First-principles data

- La7Ir5 (C2/m): r2SCAN unscreened Drude plasma frequency ħω_p 2.83 eV, minimum unscreened ħω_p over polarizations 2.66 eV, lowest plasmon frequency 11.37 eV, solar absorptance of an opaque sample 48 %, daylight transmission at 10 nm thickness 23 %, width of the photon-energy range with hyperbolic dispersion 0.00 eV
- MgMo4Ir5 (P4/mmm): r2SCAN unscreened Drude plasma frequency ħω_p 6.50 eV, minimum unscreened ħω_p over polarizations 5.04 eV, −ε1/ε2 at 633 nm 0.02, solar absorptance of an opaque sample 33 %, daylight transmission at 10 nm thickness 11 %, width of the photon-energy range with hyperbolic dispersion 0.00 eV